DFT results

Task: estimate the LC-ωPBE result for Ge_2O≡Ge dangling bond near the Ge(001)/Al2O3 interface (0.9 Å into the Ge from interface 1, the upper (001) face of Ge against Al2O3, total charge 0, reaction: Ge• + HF → Ge-F + H) (remark: one path at one site in one model; the released atom ends up bonded, not free; the products have a lower arrangement; not checked against measurements).
Answer: final-state energy relative to the isolated neutral dangling bond and gas-phase HF -0.53 eV